First-principles data

Within LAK on r2SCAN geometries, an O atom (bonded to 1 In, 1 Ga and 2 Zn at 1.88 to 2.29 Å) in low-density amorphous InGaZnO₄ (5.24 g/cm³) (pristine, quenched model 1) (remark: such values missed their lab check; a learned potential made the glass) is found to have an oxygen-17 quadrupolar coupling C_Q of 1.60 MHz. Within LAK on r2SCAN geometries, an O atom (bonded to 1 In and 3 Zn at 1.98 to 2.27 Å) in amorphous In-Ga-Zn oxide (In:Ga:Zn = 1:1:4) (defect-free, quenched sample 4) (remark: such values missed their lab check; a learned potential made the glass; the sign means little, as η is near 1) is found to have an oxygen-17 quadrupolar coupling C_Q of 2.09 MHz.